{"formula": "TaMoIr2Si2", "sg": "Pmc21", "xc": "SevenNet-l3i5 (machine-learned potential)", "formation energy from the elements [eV atom⁻¹]": -0.71}
{"formula": "Fe3Co5", "sg": "Amm2", "xc": "DFT-PBE", "remark": "doubtful: it includes the strain energy of another functional's geometry", "formation energy from the elements [eV atom⁻¹]": 0.09}
{"formula": "L11 PtCu", "sg": "R-3m", "xc": "DFT-PBE", "formation energy from the elements [eV atom⁻¹]": -0.16}
{"formula": "HfSn2TeSe5", "case": "sheet", "xc": "DFT (LDA)", "remark": "doubtful: it includes the strain energy of another functional's geometry", "formation energy from the elements [eV atom⁻¹]": -0.51}
{"formula": "B2AsSb", "sg": "R3m", "xc": "WC", "formation energy from the elements [eV atom⁻¹]": 0.23}
{"formula": "K4SeS4", "sg": "P-43m", "xc": "DFT-PBEsol", "remark": "doubtful: it includes the strain energy of another functional's geometry", "formation energy from the elements [eV atom⁻¹]": -0.70}
{"formula": "Ti4Ta2NbMoC8", "sg": "Pm", "xc": "DFT-PBEsol", "formation energy from the elements [eV atom⁻¹]": -0.72}
{"formula": "ordered Ta0.5Nb0.5Te4", "sg": "P422", "xc": "PET-MAD-S 1.6 (machine-learned potential)", "formation energy from the elements [eV atom⁻¹]": -0.33}
{"formula": "Ta2NbSi6", "sg": "C222", "xc": "SevenNet-0 (machine-learned potential)", "formation energy from the elements [eV atom⁻¹]": -0.51}
{"formula": "Ga2Al2AsP3", "sg": "Pm", "xc": "MACE-MPA-0 (machine-learned potential)", "formation energy from the elements [eV atom⁻¹]": -0.49}
{"formula": "Sc2InAlN4", "sg": "Cm", "xc": "PW91", "remark": "doubtful: it includes the strain energy of another functional's geometry", "formation energy from the elements [eV atom⁻¹]": -1.33}
{"formula": "Zn2SeTe", "sg": "P3m1", "xc": "TPSS", "remark": "doubtful: it includes the strain energy of another functional's geometry", "formation energy from the elements [eV atom⁻¹]": -0.52}
{"formula": "TiGe2O6", "sg": "C2", "xc": "WC", "remark": "doubtful: it includes the strain energy of another functional's geometry", "formation energy from the elements [eV atom⁻¹]": -2.07}
{"formula": "ordered SnSe0.25S1.75", "sg": "P3m1", "case": "free-standing 2D crystal, 1 layer", "xc": "PBE+D3(BJ)", "formation energy from the elements [eV atom⁻¹]": -0.44}
{"formula": "K3Na3Sb2O8", "sg": "P2", "xc": "MACE-MPA-0+D3(BJ) (machine-learned potential)", "formation energy from the elements [eV atom⁻¹]": -1.81}
{"formula": "InGaAl5PAs6", "sg": "Cm", "xc": "DFT-PBE", "formation energy from the elements [eV atom⁻¹]": -0.44}
{"formula": "Sr4Li4AlSn3", "sg": "P3m1", "xc": "LAK", "remark": "doubtful: it includes the strain energy of another functional's geometry", "formation energy from the elements [eV atom⁻¹]": -0.39}
{"formula": "W2Cr5", "sg": "C2/m", "xc": "DFT-PBEsol", "formation energy from the elements [eV atom⁻¹]": 0.10}
{"formula": "SnSiGeO6", "sg": "P1", "xc": "DFT-PBEsol", "formation energy from the elements [eV atom⁻¹]": -1.98}
{"formula": "Ru2Fe4CoNi5", "sg": "I4mm", "xc": "DFT-PBEsol", "formation energy from the elements [eV atom⁻¹]": 0.04}
{"formula": "KLiBiNbO6", "sg": "R3", "xc": "MACE-MPA-0 (machine-learned potential)", "formation energy from the elements [eV atom⁻¹]": -1.89}
{"formula": "Y2C2IBr", "sg": "Cm", "xc": "DFT (LDA)", "remark": "doubtful: it includes the strain energy of another functional's geometry", "formation energy from the elements [eV atom⁻¹]": -1.21}
{"formula": "WMoC", "sg": "R3m", "xc": "PW91", "remark": "doubtful: it includes the strain energy of another functional's geometry", "formation energy from the elements [eV atom⁻¹]": -0.07}
{"formula": "GaScAl2O6", "sg": "R3", "xc": "DFT-r2SCAN", "remark": "doubtful: it includes the strain energy of another functional's geometry", "formation energy from the elements [eV atom⁻¹]": -3.06}